Calculated properties

According to HSE06, a Ga dopant on a Sn site neighboring a Ga dopant on a Sn site (Ga_Sn–Ga_Sn) in rutile stannic oxide (space group P42/mnm) (charge -1, spin 1/2, about Cs symmetry, nucleus: Sn with 6 O at 2.05 to 2.10 Å, 3.64 Å from the atom with the most spin) (remark: the isotropic part lacks core polarization) has a tin-119 hyperfine tensor eigenvalue with the smallest absolute value of 8.79 MHz, a principal ¹¹⁹Sn hyperfine coupling constant of intermediate magnitude of 10.1 MHz and a largest-magnitude principal value of the ¹¹⁹Sn hyperfine tensor of 10.5 MHz.